DFT results

superlattice of alternating rutile TiO2 and HfO2 layers in the (110) orientation, 1 and 3 cation planes in turn, stress-free, space group Pm, the ideal rutile cell's axes a ≤ b; r2SCAN+rVV10 (remark: not checked against measurements); lattice constant a: 4.778 Å; lattice constant b: 4.778 Å; lattice constant c: 3.172 Å; volume per formula unit: 36.21 Å³; largest deviation of a cell angle from 90°: 0.7 degrees
α-aluminum(III) oxide (space group R-3c, No. 167), complex formed by La substituting for Al and a missing O atom, charge 0, atom: Al with 5 O at 1.83 to 2.03 Å, 1.9 Å from the defect; PBEsol ΔSCF on r2SCAN geometries (remark: such values missed their lab check, which had only other elements); core-level Al 2p binding-energy shift (relative to the perfect crystal): -0.90 eV
surface reaction RuCl4(ads) + AlH2(ads) → AlH2Cl(ads) + RuCl3(ads) on Al-terminated RuAl(100); rev-vdW-DF2; Ru-Cl distance in the transition state (breaking bond): 3.03 Å; Cl-Al distance in the transition state (forming bond): 3.16 Å; magnitude of the transition state's imaginary frequency (rigid slab): 135 cm-1; net Bader charge on the adsorbate in the transition state: -3.71 e; zero-point correction to the forward barrier: -0.01 eV
interstitial F in amorphous In-Ga-Zn-O with an In:Ga:Zn atomic ratio of 1:1:2, at a site where it rests at charge -1 as a fluoride ion, with F bonded to Zn at 2.00 Å, Ga at 2.10 Å, Zn at 2.14 Å, Fermi level at the conduction band minimum, against ½F2; HISS (remark: a learned potential made the glass; not checked against measurements; one site in one model; includes a lasting rearrangement of the glass); formation energy (charge -1): -3.48 eV
SnO2 (P42/mnm) with Sb on 6.25% of the Sn sites (1.7×10²¹ cm⁻³), periodic array of neutral dopants, at the undoped r2SCAN lattice, no spin-orbit coupling; HSE06 on r2SCAN geometries (remark: this method missed its lab check); theoretical change in the band gap on doping (between the host-like band edges): -0.344 eV
t-HfO2 (001) slab in vacuum (P42/nmc, 8 cation layers), indexed on a 3.6 × 3.6 × 5.2 Å cell, in-plane lattice relaxed, with areas as cut, bare; HSE06 on r2SCAN+rVV10 geometries (remark: not checked against measurements); energy of the crystal that it was cut from relative to the bulk monoclinic (P21/c) phase: 154.7 meV per cation
gallium monoarsenide (space group F-43m, No. 216), PKA on the As sublattice, bonded to 4 Ga, 144-atom cell at 0 K, kicked along [0.17 -1 0.01], 48° from pointing at a bonded neighbour, on a line that passes 1.6 Å from the Ga atom 4.4 Å ahead, one trajectory after a recoil of 15.7 eV; r2SCAN molecular dynamics; potential energy over the perfect crystal's (at 680.5 fs): 10.27 eV
surface reaction Co(C2H5)Cl_ads → CoCl_ads + C2H5_ads over Co(0001); r2SCAN+rVV10//rev-vdW-DF2 (remark: the same calculation in rev-vdW-DF2 missed its lab check); activation barrier from the adsorbed reactant: 0.46 eV